First-principles data

r2SCAN predicts that KGdPdO3 [C2/m] (remark: without LO-TO splitting) has a highest-frequency Γ mode without LO–TO splitting of 685 cm^-1.
r2SCAN+U gives LiNiPO4 [Cmcm] (remark: without LO-TO splitting) a highest-frequency Γ mode without LO–TO splitting of 1146 cm^-1.